First-principles data

Task: estimate the detailed balance with unit sticking on optB88-vdW//rev-vdW-DF2 result for AlH3 adsorbed on the Mo (110) facet (remark: the same calculation in rev-vdW-DF2 missed its lab check on binding energies; some starts fell apart, so it may be short-lived).
Answer: log10 of the desorption rate constant in s⁻¹ (200 °C) -16.0, log10 of the desorption rate constant in s⁻¹ (300 °C) -10.4 and log10 of the desorption rate constant in s⁻¹ (400 °C) -6.5

Task: estimate the scalar-relativistic r2SCAN result for an isolated pair of neutral Ti and Zr atoms (lowest electronic state found, the interaction energy over the bare nuclei's repulsion) (remark: not checked against measurements).
Answer: screening function (0.6 Å apart) 0.0410, screening function (0.7 Å apart) 0.0286 and screening function (0.8 Å apart) 0.0194

Q: What does transition-state theory on r2SCAN+rVV10 give for the reaction [C4H10O3P]* + HfI4 → I* + [C4H10O3P]HfI3* at a full inhibitor layer of butylphosphonic acid (bound by BuPO3H2 → PC4H10O3* + ½ H2; 5.7 per nm²), less one molecule per cell, on bare Ru(0001) (1.57 nm² cell, gas at 10 Pa) (remark: not checked against measurements; from a constrained structure, not a true saddle; includes a rearrangement of the surface; the reference layer relaxed to a lower form; the top may be a constrained point on the way into the layer; with estimated vibrations)?
A: The Arrhenius activation energy of the reaction from the adsorbed state (250 °C) is 1.44 eV, the log10 of the prefactor of the reaction from the adsorbed state in s⁻¹ (250 °C) is 13.4, the log10 of the rate constant of the reaction from the adsorbed state in s⁻¹ (250 °C) is -0.5 and the log10 of the reaction probability per collision (250 °C) is -14.5.

Task: estimate the HISS + one-dimensional multiphonon theory with HSE06 coupling result for H at an interstitial site (H_i) in α-aluminium oxide (spin state with total moment 1 μB for defect charge 0 and 0 μB for defect charge -1) (remark: one charge is never the lowest (negative U); such values missed their lab check badly, and real capture can be far faster).
Answer: direct multiphonon capture cross-section at 300 K (electron capture at charge 0) 1.6e-15 cm²

Q: What does CCSD(T)//ωB97X-D3(BJ) give for the gas-phase dissociative ionization e⁻ + TiHCl → TiH + Cl⁺ + 2 e⁻ (remark: not checked against measurements)?
A: The thermochemical threshold energy at 0 K is 17.91 eV.

Q: What does r2SCAN+rVV10 give for the reaction Si-N + NH3 → Si-NH2 + H-N of one molecule with one Si-N bond in silicon-rich hydrogenated amorphous silicon nitride (SiN:H) with 13% H (modelled as Si52N56H16) (at one 1.71 Å bond picked as typical, with the attacked Si bonded to 1 H and 3 N, and the leaving N to 3 Si at angles of 115° and 118° to the bond, at the transition state) (remark: the glass is a bond-switching model; the attacked bond doesn't fully break)?
A: The Bader charge of the attacked Si is 2.99 e, the Bader charge of the leaving N is -2.18 e, the Bader charge of the molecule's N is -1.52 e and the Bader charge of the transferred H is 0.50 e.

Q: What does ωB97M-V//ωB97X-D3(BJ) give for AsS2 → AsS + S (gas phase) (remark: not checked against measurements)?
A: The bond dissociation energy at 0 K is 2.51 eV.

Task: estimate the r2SCAN result for an O atom (bonded to 2 In and 1 Ga; 2.76 Å from the defect) at interstitial H (charge -1; as H on metal; nearest metals Zn at 1.7 Å, In at 2.0 Å, In at 2.6 Å, Zn at 3.0 Å and Ga at 3.1 Å) in amorphous 1:2:1 indium-gallium-zinc oxide (remark: such values missed their lab check; a learned potential made the glass; usually not the lowest form at this charge).
Answer: quadrupole coupling C_Q of ¹⁷O 4.37 MHz and field-gradient asymmetry η 0.10

Task: estimate the r2SCAN result for Li2AgIn [F-43m] (remark: not checked against measurements).
Answer: ballistic conductance per area (across the (001) plane) 0.774 ×10¹⁵ S/m², ballistic conductance per area (across the (110) plane) 0.752 ×10¹⁵ S/m², ballistic conductance per area (across the (111) plane) 0.775 ×10¹⁵ S/m² and ballistic conductance per area (mean over all planes) 0.766 ×10¹⁵ S/m²

Q: What does PBEsol ΔSCF on r2SCAN+rVV10 geometries give for a surface F atom (bonded to Al of the adsorbate; 1.8 Å above the adsorbate-free surface's top heavy atom) beside reacted AlMe2(OiPr) (split into C4H10AlFO (with F from the slab, on F) and CH3 (on Si)) on β-Si3N4(0001) with 6.0 F and 6.0 NH per nm² (surface coverage 0.67 nm⁻²) (remark: its lab check passed, but had no case like this; other products may be lower)?
A: The core-level F 1s binding energy (from the vacuum level of the adsorbate-free surface, calibrated to one measured line) is 690.18 eV.

Task: estimate the LAK on r2SCAN geometries result for an O atom (bonded to 4 In at 2.07 to 2.31 Å) in amorphous-phase In2O3 (quenched structure 2, no defects) (remark: such values missed their lab check; a learned potential made the glass).
Answer: quadrupole coupling C_Q of ¹⁷O -2.59 MHz

Task: estimate the binary-encounter-Bethe (BEB) theory on Hartree-Fock orbitals with an ωB97M-V threshold result for gaseous In(SiH3) (name: (silyl)indium) (remark: not checked against measurements).
Answer: total electron-impact ionization cross section at 8 eV 0.220 Å², total electron-impact ionization cross section at 10 eV 1.05 Å², total electron-impact ionization cross section at 12 eV 1.74 Å², total electron-impact ionization cross section at 15 eV 3.41 Å², total electron-impact ionization cross section at 20 eV 5.63 Å² and total electron-impact ionization cross section at 30 eV 8.10 Å²

Q: What does rev-vdW-DF2 give for H2 on Ir(111) with 5.8 preadsorbed O atoms per nm² (A = 1.03 nm²) (remark: this method missed its lab check on clean surfaces; a stray imaginary mode, so a lower structure may lie near; an adsorbed state may be short-lived; only a state on top of the layer, and a chemisorbed one may have been missed)?
A: The adsorption energy (negative if bound) is 0.04 eV.

Task: estimate the rev-vdW-DF2 result for the reaction ring-C6* → chain-C6* on Al/Ni-terminated NiAl(110) (chain-C6: a chain of bare carbon atoms, ring-C6: a ring of bare carbon atoms).
Answer: C-C distance in the transition state (breaking bond) 1.98 Å, magnitude of the transition state's imaginary frequency (rigid slab) 468 cm-1, net Bader charge on the adsorbate in the transition state -2.83 e and zero-point correction to the forward barrier -0.08 eV

Q: What does r2SCAN-D4//ωB97X-D3(BJ) give for the gas-phase dissociative electron attachment e⁻ + n-C3F7 → C3F6⁻ + F (parent molecule: heptafluoropropyl radical) (remark: not checked against measurements)?
A: The thermochemical threshold energy at 0 K is 2.30 eV.

Q: What does r2SCAN give for an O atom (bonded to 1 In and 3 Zn; 3.10 Å from the defect) at an O vacancy holding two H (charge +2; as one H on metal and a hydroxyl; the missing O was bonded to 3 In; nearest metals In at 2.1 Å, In at 2.2 Å, In at 2.9 Å, Zn at 3.5 Å and In at 3.6 Å) in amorphous InZnO_x (In/Zn = 1/5) (remark: such values missed their lab check; a learned potential made the glass)?
A: The quadrupole coupling C_Q of ¹⁷O is 1.80 MHz and the field-gradient asymmetry η is 0.70.